1. MnNiAs2O6 (R3m): DFT (PBEsol) (remark: doubtful) hole mass (harmonic mean over directions) 0.609 m_e
2. orthorhombic hafnium zirconium titanium oxide Hf2ZrTiO8 (C222): r2SCAN meta-GGA (remark: doubtful) hole mass (harmonic mean over directions) 2.494 m_e
3. monoclinic Sn2SSe3 (Pm), freestanding sheet, 1 ML: PBE+D3(BJ) hole mass (harmonic mean over directions) 0.399 m_e
4. MoO3-II (P21/m): rev-vdW-DF2 (remark: doubtful) hole mass (harmonic mean over directions) 1.727 m_e
5. cubic CsKTeCl6 (F-43m): DFT (PBEsol) hole mass (harmonic mean over directions) 2.411 m_e
6. monoclinic BiSbTe3 (P2/m), freestanding sheet, 2-layer slab: PBE+D3(BJ) hole mass (harmonic mean over directions) 0.198 m_e
7. monoclinic MgZnCd6S3Se5 (Cm): DFT (PBE) hole mass (harmonic mean over directions) 0.309 m_e, energy of mixing from Mg2Cd6S3Se5 and Zn2Cd6S3Se5 in the Cm structure -0.255 meV/atom
8. rock-salt MgS (Fm-3m): DFT-LDA hole mass (harmonic mean over directions) 0.476 m_e, highest zone-centre vibration of the computed cell 319.1 cm⁻¹